First-principles data

Q: What does rev-vdW-DF2 give for Mo(CO)₂* → Mo(CO)* + CO* on Si-terminated tetragonal MoSi₂(112)?
A: The d(Mo–C) at the transition state for the bond being cleaved is 2.86 Å, the ν_imag of the transition state (magnitude, slab frozen) is 65 1/cm, the net Bader charge on the adsorbate in the activated complex is -0.63 e and the ZPE correction to E_a,fwd is -0.03 eV.